{"compound": "atomic I adlayer on Si-terminated NiSi₂(111)", "system": "periodic surface cell of 1.15 square nanometres", "method": "harmonic free energies on r2SCAN+rVV10//rev-vdW-DF2", "remark": "not checked against measurements; rough, and ignores reactions; a lower bound, as no denser layer was counted", "equilibrium coverage at 200 °C and 10 Pa I2 [per nm²]": 7.8, "equilibrium coverage at 300 °C and 10 Pa I2 [per nm²]": 7.8, "equilibrium coverage at 400 °C and 10 Pa I2 [per nm²]": 7.8}
{"compound": "polar Pca21 HfO₂ containing 6.25 Y atoms per 100 cation sites and 1.56 compensating vacancies per 100 O sites (dopants successively filling adjacent cation sheets normal to [001])", "system": "no external stress, supercell composition Hf₃₀Y₂O₆₃", "method": "r2SCAN+rVV10", "crystal density [g/cm^3]": 10.149, "effective polar phonon frequency [cm⁻¹]": 304}